{"compound": "orthorhombic tin monoselenide", "space_group": "Pnma, orthorhombic", "system": "+6.75% shear, axes [010] and [100]", "experiment": "unstrained SnSe (orthorhombic, Pnma): smallest direct gap = 1.2 eV (300 K)", "method": "r²SCANh", "theoretical Eg^dir [eV]": 1.579}
{"compound": "tetragonal CsRb2TaSe4", "space_group": "I-42m, tetragonal", "method": "optB88-vdW", "volume [Å³/atom]": 37}
{"compound": "Ga5P4Sb", "space_group": "Cm", "method": "r²SCAN", "average electron effective mass [m_0]": 0.26}
{"compound": "monoclinic ZrSnSi2CGe3", "space_group": "Cm, monoclinic", "method": "LDA", "remark": "doubtful: it includes the strain energy of another functional's geometry", "formation energy [eV per atom]": 0.2}
{"compound": "tetragonal ordered Mg0.25Cd0.5Hg0.25Se", "space_group": "I-42m, tetragonal", "method": "PET-MAD-S 1.6 (machine-learned potential)", "elastic tensor component C44 [GPa]": 22.49, "Poisson's ratio (Voigt–Reuss–Hill average)": 0.352, "longitudinal sound speed in the polycrystalline material [km s⁻¹]": 3.491, "aggregate shear-wave velocity VS [km s⁻¹]": 1.669, "ΘD (elastic) [K]": 183.2}
{"compound": "orthorhombic Zr2PtPd", "space_group": "Amm2, orthorhombic", "method": "r²SCAN", "cell length a [Å]": 4.305, "b lattice parameter [Å]": 3.408, "c lattice constant [Å]": 10.40, "crystallographic density Dx [g/cc]": 10.53, "average distance from each atom to its closest neighbor [Å]": 2.793}
{"compound": "rhombohedral LaAuCu2", "space_group": "R3m, rhombohedral", "method": "r²SCAN", "remark": "without LO-TO splitting", "highest Γ-point phonon frequency [cm⁻¹]": 196}
{"compound": "TiCu2Ir", "space_group": "Fm-3m", "method": "r²SCAN-L", "volume [Å³/atom]": 13}
{"compound": "trigonal Ti3S2Se2Te2", "space_group": "P3m1, trigonal", "method": "rev-vdW-DF2", "volume [Å³/atom]": 23}
{"compound": "L12 TiPd3", "system": "uniaxial strain ∥ [111]: +3%", "method": "CHGNet 0.3.0 (machine-learned potential)", "energy relative to the unstrained structure [meV atom⁻¹]": 4.755, "σ (uniaxial, tension positive) [GPa]": 3.317}
{"compound": "monoclinic Sc6As2PS3", "space_group": "C2/m, monoclinic", "method": "OFR2", "density of states within about 0.4 eV of the Fermi energy [states/eV per atom]": 0.393}
{"compound": "Ba2AuAs", "space_group": "R-3m", "method": "LDA", "theoretical bandgap [eV]": 0.5}